With rev-vdW-DF2, we obtain for CH3NCH2* → CH3NCH* + H* on Mo(321) (remark: not checked against measurements) a reaction energy E_rxn, non-interacting separate adsorbates of -0.47 eV.
With RPBE//r2SCAN+rVV10, we obtain for the reaction H* + H* → H2(g) (recombinative desorption) at two neighbouring rebonded atoms at a step's foot (Si-H and Si-H) on H-terminated Si(001)-(2×1) with rebonded SB steps (A = 4.73 nm² per surface cell) (remark: not checked against measurements) a ΔE to the non-interacting products (reaction energy) of 2.11 eV, a reaction energy with products still adsorbed of 2.14 eV and an energy cost of desorbing the gaseous product from the surface of -0.03 eV.
Calculations on the conversion of adsorbed Cp to adsorbed CHCHCHCHCH on Rh(111) with optB88-vdW//rev-vdW-DF2 (remark: not checked against measurements) yield a reaction energy E_rxn, non-interacting separate adsorbates of 0.44 eV.
With HSE06-D3(BJ)//r2SCAN+rVV10, we obtain for the ligand transfer F* + AlCl(CH3)2 → Cl* + AlF(CH3)2, which hands Cl to a top Ga atom (originally bonded to 3 F and 2 O; already with 2 Cl in place of as many F) on fluorinated β-Ga2O3(010), θ(F) = 11.6 nm⁻² (surface area of 1.37 nm² per cell) (remark: not checked against measurements; other bonds change too; the ligand ends on another atom; the surface is metastable, as it has a lower form) an energy of reaction between the separated reactants and the separated products of -0.60 eV and a desorption energy of the gaseous reaction product of 1.10 eV.
With rev-vdW-DF2, we obtain for dissociation of adsorbed AlH(CH3)2F into AlH(CH3)2* and F* on Al-terminated Al3Ta(110) (remark: this method puts whole depositions too far uphill) a reaction energy E_rxn, non-interacting separate adsorbates of 0.22 eV.
With ωB97M-V//r2SCAN+rVV10, we obtain for the reaction [C4H7O2]* + MoO2Cl2 → Cl* + [C4H7O2]MoO2Cl at a full inhibitor layer of butanoic acid (bound by nPrCOOH + NH2* → C4H7O2* + NH3; 4.3 per nm²), less one molecule per cell, on amorphous Si3N4 with 4.3×10¹⁴ cm⁻² NH2 and 4.3×10¹⁴ cm⁻² NH (A = 1.16 nm² per cell) (remark: not checked against measurements; its edge-sharing tetrahedra may be unusually reactive; one patch of a glass that a learned potential made; the slab has a lower form) a reaction energy from the separated reactants to the adsorbed products of -0.10 eV and an E(separated products) − E(separated reactants) of 0.75 eV.
Calculations on the reaction SiH3* → SiH2* + H* (further dissociation; following SiH4 → SiH3* + H*; the grafted Si is bonded to three Ru of the surface) on uncovered Ru(0001) surface (A = 1.01 nm² per surface cell) with r2SCAN+rVV10 (remark: not checked against measurements; other bonds change too; the initial surface has a lower form) yield a reaction energy ΔE of -0.25 eV.
With rev-vdW-DF2//r2SCAN+rVV10, we obtain for the ligand transfer F* + Hhfac → hfac* + HF, which hands hfac to the added Hf atom (originally bonded to 6 F) on HfF4(100) carrying one additional HfF4 formula unit (surface area of 1.52 nm² per cell) (remark: not checked against measurements; the product has a lower form) an energy of reaction between the separated reactants and the separated products of 0.03 eV and a desorption energy of the gaseous reaction product of 0.40 eV.
Calculations on the reaction BHF* → BF* + H* on Ir(211) with optB88-vdW//rev-vdW-DF2 (remark: not checked against measurements) yield a reaction energy E_rxn, non-interacting separate adsorbates of -1.40 eV.
With r2SCAN+rVV10, we obtain for the reaction O-H* + Ru(EtCp)2 → O-Ru(EtCp)* + EtCpH (Ru(EtCp)2 = bis(ethylcyclopentadienyl)ruthenium) at a full inhibitor layer of acetylacetone (enol) (bound by Hacac + OH* → C5H7O2* + H2O; 3.3 per nm²), less one molecule per cell, on a-HfO2 (6.7 OH/nm²) (A = 1.19 nm² per cell) (remark: not checked against measurements; one patch of a glass that a learned potential made; the separated products may be too high) an E(separated products) − E(separated reactants) of 1.21 eV.
Calculations on the reaction Cu(acac)* → Cu(CH3C(O)CHC(CH2)O)* + H* on Al-terminated θ-CuAl2(001) (acac: acetylacetonate) with optB88-vdW//rev-vdW-DF2 (remark: this method puts whole depositions too far uphill; the surface itself rearranges) yield a reaction energy E_rxn, non-interacting separate adsorbates of 0.56 eV.
With r2SCAN+rVV10//rev-vdW-DF2, we obtain for the reaction Ti(CH3C(CH2)CH3)Br3* → TiBr3* + CH3C(CH2)CH3* on Al-terminated Al3Ti(110) (remark: this method puts whole depositions too far uphill; may include the slab's own magnetism; the program warned about an electronic state) a reaction energy E_rxn, non-interacting separate adsorbates of -0.04 eV.
With RPBE//rev-vdW-DF2, we obtain for decomposition of adsorbed Al(CH3)Cl to adsorbed AlCl and adsorbed CH3 on the W(110) surface (remark: this method puts whole depositions too far uphill; a bond is so stretched that an adsorbate may be little more than its pieces) a reaction energy E_rxn, non-interacting separate adsorbates of -0.31 eV.
Calculations on Co(acac)2 + O → Co(CH3C(O)CHC(CH2)O)(acac) + OH (all species adsorbed on Co(0001)) (acac: acetylacetonate) with optB88-vdW//rev-vdW-DF2 (remark: this method puts whole depositions too far uphill) yield a reaction energy E_rxn, non-interacting separate adsorbates of 0.00 eV.
Calculations on the reaction O-[C4H12NSi]* + Ta(NMe2)5 → O-Ta(NMe2)4* + [C4H12NSi]NMe2 (Ta(NMe2)5 = pentakis(dimethylamido)tantalum) at a full inhibitor layer of bis(dimethylamino)dimethylsilane (bound by SiMe2(NMe2)2 + H* → SiC4H12N* + C2H7N; 2.1 per nm²), less one molecule per cell, on a-SiO2 (4.1 OH/nm²) (A = 1.45 nm² per cell) with r2SCAN+rVV10 (remark: not checked against measurements; one patch of a glass that a learned potential made; the reference layer relaxed to a lower form; the slab has a lower form) yield a reaction energy from the separated reactants to the adsorbed products of 0.12 eV and an E(separated products) − E(separated reactants) of -0.01 eV.
Calculations on the decomposition of chemisorbed or physisorbed SiH2Cl2 to surface-bound SiHCl2 and H on Ni/Si-terminated NiSi(111) with r2SCAN+rVV10//rev-vdW-DF2 (remark: not checked against measurements) yield a reaction energy E_rxn, non-interacting separate adsorbates of -1.47 eV.
With optB88-vdW//rev-vdW-DF2, we obtain for surface decomposition of SiFI2* to SiFI* + I* on the Si termination of tetragonal-phase MoSi2(112) (remark: not checked against measurements) a reaction energy E_rxn, non-interacting separate adsorbates of -0.36 eV.
With RPBE//rev-vdW-DF2, we obtain for dissociation of adsorbed CH3CH2CH2 into CH3CHCH2* and H* on Si-terminated Mo3Si(110) (remark: not checked against measurements) a reaction energy E_rxn, non-interacting separate adsorbates of 0.96 eV.
With PBE0-D3(BJ) on r2SCAN+rVV10 geometries, we obtain for the reaction Si-CH3 + NH3 → Si-NH2 + CH4 of one molecule with one Si-CH3 bond in organosilica glass (SiCOH) with equimolar CH3 and Si (model composition Si22C22O33H66) (attack on Si bonded to 3 O and 1 C, cleaving one typical 1.84 Å bond to C that carries 3 H and 1 Si, at 109°, 111° and 113° to that bond) (remark: the same calculation in r2SCAN+rVV10 missed its lab check on reaction energies; the glass is a bond-switching model) a ΔE_rxn (vs. free molecule + empty glass, by-product removed to the gas phase, negative = favourable) of -0.65 eV.
With optB88-vdW//r2SCAN+rVV10, we obtain for the reaction OH* + HexSH → C6H13S* + H2O (HexSH = hexanethiol) on amorphous Al2O3 with 7.2 OH per nm² (1.11 nm² cell) (remark: not checked against measurements; one patch of a glass that a learned potential made; the product isn't quite the equation's; the slab has a lower form) an E(separated products) − E(separated reactants) of -0.32 eV.
With rev-vdW-DF2, we obtain for the reaction Ti(N(CH3)2)2(NH2)Cl2* → Ti(N(CH3)2)2(NH)Cl2* + H* on N/Ti-terminated TiN(100) (remark: this method puts whole depositions too far uphill) a reaction energy E_rxn, non-interacting separate adsorbates of 0.57 eV.
Calculations on the reaction Ta(NMe2)5 → Ta(NMe2)4* + NMe2* (Ta(NMe2)5 = pentakis(dimethylamido)tantalum) on bare Cu(111) (0.88 nm² cell) with r2SCAN+rVV10 (remark: not checked against measurements) yield a reaction energy from the separated reactants to the adsorbed products of -0.80 eV.
Calculations on the reaction Hf-O + H2O → Hf-OH + H-O of one molecule with one Hf-O bond in glassy HfSiO4 (one typical site: 2.24 Å bond, attacked Hf with 6 O neighbors, leaving O with 1 Si and 2 Hf neighbors, angles to the bond 104° and 127°) with r2SCAN+rVV10 (remark: this method missed its lab check on reaction energies; a learned potential made the glass; other bonds change too; the search is unsure in glasses with a metal; the attacked bond doesn't fully break) yield a ΔE_rxn (vs. free molecule + empty glass, negative = favourable) of -0.30 eV.
With r2SCAN+rVV10//rev-vdW-DF2, we obtain for the elementary step AlH(CH3)2* + TiF4* → AlH(CH3)2F* + TiF3* on the Al-terminated (110) surface of γ-TiAl (remark: this method puts whole depositions too far uphill; the energy of spin polarization is rev-vdW-DF2's; the slab's lower magnetic state isn't used) a reaction energy E_rxn, non-interacting separate adsorbates of 0.78 eV.
Calculations on the elementary step *SiI3N(C(CH3)(NCH3))(CH3) → *SiI2N(C(CH3)(NCH3))(CH3) + *I over NiSi2(111) (Si-terminated) with optB88-vdW//rev-vdW-DF2 (remark: not checked against measurements; a lower, chelated state may have been missed) yield a reaction energy E_rxn, non-interacting separate adsorbates of -1.55 eV.
With r2SCAN+rVV10//rev-vdW-DF2, we obtain for the reaction SiH2F2* → SiH2F* + F* on Ru/Si-terminated CsCl-type RuSi(110) (remark: not checked against measurements) a reaction energy E_rxn, non-interacting separate adsorbates of 0.94 eV.
With RPBE//rev-vdW-DF2, we obtain for the CH3C(CH3)NCCH* fragmentation step giving CH3C(CH3)N* + CHC* on a CoSi(100) slab with an Co/Si mixed termination (remark: not checked against measurements) a reaction energy E_rxn, non-interacting separate adsorbates of -0.42 eV.
Calculations on dissociation of adsorbed CH3I into CH3* and I* on Si-terminated CoSi2(111) with rev-vdW-DF2 (remark: not checked against measurements) yield a reaction energy E_rxn, non-interacting separate adsorbates of -1.49 eV.
Calculations on the reaction SiHI* → SiH* + I* on Ni-terminated δ-Ni2Si(100) (axes b < a < c) with r2SCAN+rVV10//rev-vdW-DF2 (remark: not checked against measurements) yield a reaction energy E_rxn, non-interacting separate adsorbates of -0.48 eV.
Calculations on the reaction Al(C2H5)2(Cp)* → Al(C2H5)2* + (Cp)* on Al/Sc-terminated Al3Sc(111) with r2SCAN+rVV10//rev-vdW-DF2 (remark: this method puts whole depositions too far uphill) yield a reaction energy E_rxn, non-interacting separate adsorbates of -0.93 eV.
Calculations on the reaction H* + H* → H2(g) (recombinative desorption) at neighbouring atoms of two dimers in one row (Ge-H and Ge-H) on H-covered Ge(001)-2×1, strained by +1.5% in its plane (2.64 nm² cell) with RPBE//r2SCAN+rVV10 (remark: not checked against measurements) yield a ΔE to the non-interacting products (reaction energy) of 1.26 eV, a reaction energy with products still adsorbed of 1.28 eV and an energy cost of desorbing the gaseous product from the surface of -0.03 eV.
With r2SCAN+rVV10//rev-vdW-DF2, we obtain for Ta(CH3O)3(NH3)* dissociation into Ta(CH3O)3* + NH3* on the nitrogen-terminated (10-11) surface of ε-TaN (remark: this method puts whole depositions too far uphill) a reaction energy E_rxn, non-interacting separate adsorbates of -0.74 eV.